HSE06 ΔSCF on r²SCAN+rVV10 geometries predicts that a surface Hf atom (bonded to 5 O and 2 F, and to N of the adsorbate; 1.3 Å below the adsorbate-free surface's top heavy atom) beside intact adsorbed N2H4 on surface-fluorinated monoclinic HfO2(001) bearing 7.6 bridging fluorine atoms per square nanometer (surface coverage 0.95 nm⁻²) (remark: its lab check passed, but had no case like this; one of several forms of this termination; the surface is metastable, as it has a lower form; its calibration, in a metal, may not carry over; less sure for a transition metal in a compound) has a Hf 4f7/2 core-level binding energy (CLBE, from the surface's pre-adsorption vacuum level, aligned to one measured peak) of 23.00 eV.